Computed values

Within harmonic transition-state theory on rev-vdW-DF2, Rh(CH2CHCH2)3* → Rh(CH2CHCH2)2(CH2CHCH)* + H* on Rh(111) already carrying 5.7 × 10¹⁴ NH/cm² (simulation cell of 1.57 nm² in the surface plane) (remark: this method missed its lab check on clean surfaces' barriers; the barrier may be too low, as DFT didn't follow the whole path; any barrier to entering the layer is left out; DFT didn't follow the whole path; may be too fast, as any rise to the separated fragments isn't counted) is found to have a log10 of the reaction probability per collision from the gas (300 °C, if the layer doesn't block it) of -5.8.
a free-standing (-111) film of 6 cation layers cut from monoclinic (P21/c) HfO2 (bare, doped with 1 Ca for Hf and 1 O vacancy per 44 Å² cell, dopants in the outermost cation layer) was studied in one-shot HSE06 on r²SCAN+rVV10 orbitals and geometries (remark: not checked against measurements), where its solution energy (taking up rock-salt CaO and giving off monoclinic HfO2) equals -0.700 eV per Ca.
the CsCl-type RuAl(110) / about 5 Å of melt-quenched TiN / CsCl-type RuAl(110) junction (the lowest in energy of 3 small samples, listed from the bottom up, close-packed rows parallel) was studied in PBEsol + Landauer transport (remark: the same calculation in r2SCAN missed its lab check on sharp joins of pure metals; a learned potential made the glass; the film has reacted with the leads), where its specific resistance equals 4.72 fΩ m², its mean electron reflection probability equals 86.6 % and its Landauer conductance per area equals 0.1833 ×10¹⁵ S/m².
Within HSE06-D3(BJ)//r²SCAN+rVV10, the reaction O-H* + Hf(MeCp)2Me(OMe) → O-Hf(MeCp)2Me* + MeOH (Hf(MeCp)2Me(OMe) = methoxo(methyl)bis(methylcyclopentadienyl)hafnium) at a full inhibitor layer of (dimethylamino)trimethylsilane (bound by SiMe3(NMe2) + H* → SiC3H9* + C2H7N; 2.8 per nm²), less one molecule per cell, on OH-terminated amorphous SiO2 (4.1 OH nm⁻²) (lateral cell area: 1.45 nm²) (remark: not checked against measurements; one patch of a glass that a learned potential made; the separated products may be too high; the slab has a lower form) is found to have a reaction energy (from the separated reactants to the separated products) of 0.16 eV.
the gas-phase dissociative electron attachment e⁻ + Pt(CO)2(NCMe) → Pt(CO)(NCMe)⁻ + CO (NCMe: acetonitrile) was studied in ωB97M-V//ωB97X-D3(BJ) (remark: not checked against measurements), where its thermochemical threshold energy at 0 K equals 0.24 eV.
tetragonal molybdenum disilicide (#139) (C11b-type structure, uniaxially strained normal to (001), without Poisson contraction) was studied in r²SCAN (remark: past the first instability in r2SCAN), where its lowest phonon frequency (over a small supercell's wavevectors without the translations, negative if imaginary, at 12% tensile strain) equals -1.84 THz and its lowest phonon frequency (over a small supercell's wavevectors without the translations, negative if imaginary, at 15% tensile strain) equals -3.17 THz.
the gas-phase reaction SiH3(SH) → SiH2 + H2S was studied in transition-state theory on ωB97M(2)//PBE0-D3(BJ) (remark: not checked against measurements; the saddle lies below the separated products), where its log10 of the high-pressure rate constant in s⁻¹ (200 °C) equals -16.3, its log10 of the high-pressure rate constant in s⁻¹ (300 °C) equals -11.0 and its log10 of the high-pressure rate constant in s⁻¹ (400 °C) equals -7.3.
The reaction 1/2 H2(g) → H(surface) on initially clean wurtzite ZnO(10-10) surface after adsorption of 1.5 H atoms per nm² (lateral cell area of 1.34 nm²) was studied in HSE06//r²SCAN+rVV10 (remark: not checked against measurements), where its mean reaction energy (from zero up to this coverage) equals -0.29 eV.
A Zn atom (neighbours O at 1.91, 1.91, 1.93 and 2.09 Å; nearest metal Zn at 2.87 Å; 2.53 Å from the defect) at interstitial H (charge 0; as H on metal; nearest metals Zn at 1.8 Å, In at 2.4 Å, Zn at 2.5 Å, In at 2.9 Å and Ga at 3.2 Å) in low-density amorphous InGaZnO4 (5.53 g/cm³) was studied in HSE06 on r²SCAN geometries (remark: a learned potential made the glass; this form is never the stable one in HSE06), where its net s spin on the atom (in its PAW sphere) equals -0.002 electrons, its net p spin on the atom (in its PAW sphere) equals -0.002 electrons and its net d spin on the atom (in its PAW sphere) equals 0.001 electrons.
the Co(PF3)4 adsorbate on the Al/Co-terminated CoAl(110) facet was studied in rev-vdW-DF2, where its net Bader charge on the adsorbate equals -1.18 e, its work function change on adsorption (one adsorbate per 1.6 nm²) equals 0.54 eV and its highest harmonic wavenumber of the adsorbate equals 857 cm-1.
the reaction Al(CH3CH(CH3)O)(N(CH3)2)2* → Al(CH3CH(CH3)O)(N(CH3)2)* + N(CH3)2* on Al-terminated Al3Ti(110) was studied in r²SCAN+rVV10//rev-vdW-DF2 (remark: the same calculation in rev-vdW-DF2 missed its lab check), where its activation barrier from the adsorbed reactant equals 0.73 eV and its energy of the transition state relative to the gas-phase reactant equals -2.51 eV.
gaseous FeCpCl(CO) (name: carbonylchloro(cyclopentadienyl)iron) was studied in ωB97X-D3(BJ) (remark: a ground state's spin is unsure), where its Hirshfeld charge on the Fe atom equals 0.17 e, its Hirshfeld charge on the cyclopentadienyl ligand equals 0.08 e, its Hirshfeld charge on the Cl atom equals -0.32 e, its Hirshfeld charge on the carbonyl ligand equals 0.08 e, its Hirshfeld spin population on the Fe atom equals 1.91 and its Hirshfeld spin population on the cyclopentadienyl ligand equals 0.05.
Within a mean-field microkinetic model on r²SCAN+rVV10//rev-vdW-DF2 (worse than guessing on published processes), thermally activated (plasma-free) ALD of Mo3Si on Mo3Si(110) with Si termination, exposures in the order MoOCl4, SiH4, H2 (doses: 10 Pa for 2 s then 100 Pa for 10 s then 100 Pa for 10 s, with 5 s purges) (remark: this model missed its lab check; some by-products' volatility is assumed; saturation is unsure, as dense layers rebuild the surface; no growth of Mo3Si, with solid SiO2 favoured; that may be false, as this functional puts deposition too far uphill) is found to have a net Mo growth per cycle (100 °C) of 0.00 atoms/nm² and a net Si growth per cycle (100 °C) of 0.00 atoms/nm².
Cl substituting for Al in Al2Ti (Cmmm) (2b Wyckoff site of Al, a shorter than b) was studied in r²SCAN, where its relaxation volume (216-site supercell) equals 4.7 Å³, its distance from the defect atom to the nearest Ti atom equals 2.64 Å and its displacement of the Cl defect atom from the center of its site equals 0.40 Å.
A F substitutional on C neighboring a Si vacancy (FC–VSi) in 4H-silicon carbide (minimum-energy configuration at every charge state) was studied in HSE (remark: not checked against measurements), where its relaxation volume (charge -1, Fermi level at the valence band top) equals 4.4 Å³, its relaxation volume (charge -1, Fermi level at the conduction band bottom) equals 4.0 Å³, its slope of the formation energy with tensile biaxial strain in the (001) plane (charge -1, Fermi level at the valence band top) equals -67 meV/%, its slope of the formation energy with tensile strain under uniaxial stress along [100] (charge -1, Fermi level at the valence band top, minimum over orientations) equals -28 meV/% and its slope of the formation energy with tensile strain under uniaxial stress along [100] (charge -1, Fermi level at the valence band top, maximum over orientations) equals -23 meV/%.
the reaction TiCl4(g) + 5/2 [AlI3]2(g) + 7/2 H2(g) → TiAl(s) + 4 AlClI2(g) + 7 HI(g) was studied in ωB97M-V with measured sublimation enthalpies and rev-vdW-DF2's formation energy of the solid (remark: this method missed its lab check), where its reaction enthalpy at 298 K equals 7.90 eV.
Within CCSD(T)//ωB97X-D3(BJ), the gas-phase addition CrO2Cl2 + CH3OH → CrO(CH3O)(OH)Cl2 (remark: not checked against measurements; its basis overbinds saddles with such heavy atoms, so the barrier is probably too low) is found to have an activation enthalpy at 298 K (from separated reactants, singlet path) of 137.1 kJ/mol.
Within RPBE//rev-vdW-DF2, the elementary step CH2N* + * → HCN* + H* on Ru(10-15) is found to have an activation barrier from the adsorbed reactant of 0.27 eV.
Within r²SCAN+rVV10 with HSE06 band edges, Br on Se's site in GeAsSe (Pnna) (remark: this method missed its lab check) is found to have a transition level above valence band (+1/-1) of 1.51 eV and a transition level below conduction band (+1/-1) of 0.76 eV.
Within harmonic transition-state theory on RPBE//rev-vdW-DF2, CH2N* → HCN* + H* on Al/Ir-terminated IrAl(110) is found to have a log10 of the forward rate constant in s⁻¹ (200 °C) of 2.2, a log10 of the forward rate constant in s⁻¹ (300 °C) of 4.2, a log10 of the forward rate constant in s⁻¹ (400 °C) of 5.5 and a log10 of the backward rate constant in s⁻¹ (300 °C, per site at unit coverages) of 4.4.
Within LAK + Boltzmann transport with a constant mean free path, D022-TiGa3 (I4/mmm) (r2SCAN structure) (remark: the same calculation in r2SCAN missed its lab check) is found to have an apparent carrier density from the size of the mean Hall coefficient at 295 K of 2.81 ×10²² cm⁻³ and a Hall mobility at 295 K per nm of mean free path of 1.55 cm²/(V s).
Within PBE0-D3(BJ)/SMD//B3LYP-D4, aqueous Ga-P scission with OH⁻ as the etching species (Ga(OH)2(H2O)-PH2 cluster for GaP) (hydrolysis in 1 M etchant with 6 extra explicit solvent waters) (remark: this method missed its lab check; in ωB97M-V/SMD it lies below a neighboring minimum, so is no barrier from that side; includes the metal's uptake of water; the metal may hold too few waters) is found to have a Gibbs energy of the second transition state relative to the separated reactants (H transfer, 25 °C) of 9.4 kJ/mol.
An O atom (bonded to 1 Ga and 3 Zn at 1.86 to 2.08 Å) in amorphous In-Ga-Zn oxide (In:Ga:Zn = 2:1:3) (defect-free, quenched sample 2) was studied in r²SCAN with semicore states (remark: such values missed their lab check; a learned potential made the glass), where its quadrupole coupling C_Q of ¹⁷O equals 2.38 MHz.
Within r²SCAN, Al solute atom at a CSL interface of Cu(111) and Ru(0001) (A = 0.72 nm² per solute, coincidence lattice of 13:12 surface meshes, azimuthal rotation 16.1°, Ru strained by -2.7% and -2.7%) (remark: not checked against measurements; an idealized interface, with no sites tried inside the Ru; the conductor would break within itself first) is found to have a free-surface segregation energy from a substitutional site in bulk Cu (negative if bound) (solute on the Cu fracture surface) of -0.17 eV.
The reaction Ta(NtBu)(NMe2)3 → Ta(NMe2)3* + NtBu* (Ta(NtBu)(NMe2)3 = (tert-butylimido)tris(dimethylamido)tantalum) on Mo(110) (clean surface) (lateral cell area: 1.12 nm²) was studied in rev-vdW-DF2//r²SCAN+rVV10 (remark: not checked against measurements), where its reaction energy (from the separated reactants to the adsorbed products, with the surface annealed) equals -4.35 eV.
Within HSE06 (relaxed in HSE06), V_O in amorphous In-Ga-O (In:Ga = 3:1 at. ratio) (averaged across sites) (remark: a learned potential made the glass; not checked against measurements) is found to have a lowest single-hop barrier (charge +2, the vacancy moves) of 0.47 eV.
Within HISS, an O vacancy near the interface of amorphous HfO2 on amorphous In3GaZn2O8 (2.1 Å into the amorphous HfO2 from interface 2, at a site bonded to 4 Hf, Fermi level at the VBM of amorphous In3GaZn2O8, against O2 molecules) (remark: one site in one model; a lower structure may be missing; not checked against measurements) is found to have a formation energy (charge +2) of -2.60 eV.
Within r²SCAN with half a core hole, an O atom (neighbours Zn at 2.06 Å (which has 4 O), In at 2.09 Å (4 O), In at 2.12 Å (5 O); 2.04 Å from the defect) at an O vacancy (charge +2; the missing O was bonded to 4 In; nearest metals In at 1.8 Å, In at 2.2 Å, In at 2.2 Å, In at 2.8 Å and In at 3.6 Å) in amorphous In-Ga-Zn-O (In:Ga:Zn = 5:1:6) (remark: such values missed their lab check; a learned potential made the glass; includes a lasting rearrangement of the glass) is found to have a shift of the onset of the O K-edge absorption (relative to the same atom without the defect) of -0.95 eV and a shift of the centroid of the O K-edge absorption (relative to the same atom without the defect) of -0.54 eV.
Within TASK, half-Heusler MgNiSb (remark: not checked against measurements) is found to have a ballistic conductance per area (across the (001) plane) of 0.699 ×10¹⁵ S/m², a ballistic conductance per area (across the (110) plane) of 0.693 ×10¹⁵ S/m², a ballistic conductance per area (across the (111) plane) of 0.733 ×10¹⁵ S/m² and a ballistic conductance per area (mean over all planes) of 0.710 ×10¹⁵ S/m².
gaseous C6H5I (name: iodobenzene) was studied in CCSD(T)//ωB97X-D3(BJ), where its vertical ionization energy equals 8.80 eV and its adiabatic ionization energy equals 8.71 eV.
The reaction Zr-O + NH3 → Zr-NH2 + H-O of one molecule with one Zr-O bond in amorphous phase of ZrO2 (at one 2.18 Å bond picked for a low product, with the attacked Zr bonded to 6 O, and the leaving O to 4 Zr at angles of 100°, 103° and 106° to the bond) was studied in r²SCAN+rVV10 (remark: this method missed its lab check on reaction energies; a learned potential made the glass; other bonds change too; the search is unsure in glasses with a metal; the attacked bond doesn't fully break), where its free energy of reaction (each gas at 1 bar, 25 °C) equals 0.35 eV, its free energy of reaction (each gas at 1 bar, 400 °C) equals 0.99 eV and its free energy of reaction (each gas at 1 bar, 900 °C) equals 1.81 eV.
Within r²SCAN-D4/SMD//B3LYP-D4, aqueous Si-Ge oxidation by CH3CO3H (SiGe cluster model: SiH(SiH3)2-GeH3) (one-step oxidation pathway at c_etchant = 1 M, model with 3 additional explicit H₂O) (remark: this method missed its lab check) is found to have a Gibbs energy of the reactant complex relative to the separated reactants (25 °C) of 23.6 kJ/mol, a Gibbs energy of the transition state relative to the separated reactants (Si-O forms, Ge-O forms, Si-Ge breaks, O-O breaks and 2 H transfers, 25 °C) of 84.1 kJ/mol and a Gibbs energy of the product complex relative to the separated reactants (25 °C) of -373.9 kJ/mol.